r²SCAN+rVV10 run on α-cristobalite SiO2(101) with a single-silanol density of 4.9 nm⁻², band of the O-H stretch of OH bonded to Hf (the 3rd highest in wavenumber of 3 such; one mode per cell) at the reacting site before the step Hf-O-H* + Hf(NMe2)4 → Hf-O-Hf(NMe2)3* + HNMe2 (earlier: HfCl4 binds at O-H and loses Cl as HCl, then H2O replaces the grafted group's Cl with OH, releasing HCl (three times)), cell covering 1.6 square nanometres (remark: such values missed their lab check in r2SCAN+rVV10) finished: harm. freq. = 3807 cm⁻¹, ν_anh (Morse estimate) = 3623 cm⁻¹, harmonic wavenumber after deuteration (H → D) = 2771 cm⁻¹